First-principles data

Compound, System, Functional, Remark, Result
(0001) face of beta-Si3N4 carrying 6.0 NH2 sites and 6.0 NH sites per nm², "band of the C-C stretch of CH bonded to two C and Hf (the higher in wavenumber of 2 such; 2 modes per cell) at the reacting site after the step N-H* + HfCp(NMe2)3 → N-Hf(C5H5)(NMe2)2* + HNMe2, 1.5 nm² cell", PBEsol, not checked against measurements; the product may have lower forms, IR intensity per cell with the field normal to the surface 0.2 km/mol
otherwise H-covered Si(110), "band of the rock of SiH3 bonded to Ge (2 modes per cell) at the reacting site after the step SiH4(g) → SiH3* + H* (at two bonded surface atoms (bare Ge and bare Ge)), 1.3 nm² cell", PBEsol, "not checked against measurements; the product may have lower forms; rough, from few k-points", "infrared intensity per cell, sum of the two in-plane polarizations 5.9 km/mol"
a-SiO2 with 4.1 surface OH sites per nm², "band of the scissor of CH2 bonded to C and N (mixed with the antisymmetric deformation of CH3 bonded to N; the higher in wavenumber of 2 such; one mode per cell) at the reacting site before the step O-H* + O-Hf(NEtMe)3* → (O)2Hf(NEtMe)2* + HNEtMe (earlier: Hf(NEtMe)4 binds at O-H and loses NEtMe as HNEtMe), 1.5 nm² cell", r2SCAN+rVV10, "not checked against measurements; one small patch, and a learned potential made the glass", IR intensity per cell with the field normal to the surface 0.2 km/mol
hydroxylated (001) surface of monoclinic HfO2 with 7.6 bridging OH groups per nm², "band of the bend of OH bonded to two Hf (the 2nd highest in wavenumber of 3 such; one mode per cell) at the reacting site after the step O-H* + SiMe3(NMe2) → O-SiMe3* + HNMe2, 1.1 nm² cell", r2SCAN+rVV10, not checked against measurements; the product may have lower forms, IR intensity per cell with the field normal to the surface 0.0 km/mol
hydroxyl-terminated α-Al2O3(0001) (15.3 μ-OH/nm²), "band of the rock of CH3 bonded to N (mixed with the antisymmetric deformation of CH3 bonded to N; the highest in wavenumber of 3 such; one mode per cell) at the reacting site after the step O-H* + SiMe2(NMe2)2 → O-SiMe2(NMe2)* + HNMe2, 1.4 nm² cell", PBEsol, not checked against measurements; the product may have lower forms, IR intensity per cell with the field normal to the surface 5.1 km/mol
AlN(0001) with H2O on one quarter of the topmost Al atoms and OH on all the others, "band of the O-H stretch of hydrogen-bonded OH2 bonded to Al (the 2nd highest in wavenumber of 6 such; one mode per cell), 1.0 nm² cell", PBEsol, "not checked against measurements; the slab has an unscreened polarization field; rough, from few k-points", "infrared intensity per cell, sum of the two in-plane polarizations 2300 km/mol"
otherwise hydrogen-terminated Ge(110) surface, "band of the umbrella of SiH3 bonded to Si (one mode per cell) at the reacting site after the step Si2H6(g) → Si2H5* + H* (at two bonded surface atoms (bare Ge and bare Ge)), 1.4 nm² cell", rev-vdW-DF2, not checked against measurements; the product may have lower forms, IR intensity per cell with the field normal to the surface 28 km/mol
clean Cu(111), "band of the rock of CH2 bonded to C and S (mixed with the rock of CH3 bonded to C; one mode per cell) at the reacting site after the step EtSH → SEt* + H* (EtSH dissociates at a bond to H), 0.9 nm² cell", r2SCAN+rVV10, not checked against measurements; the product may have lower forms, IR intensity per cell with the field normal to the surface 2.6 km/mol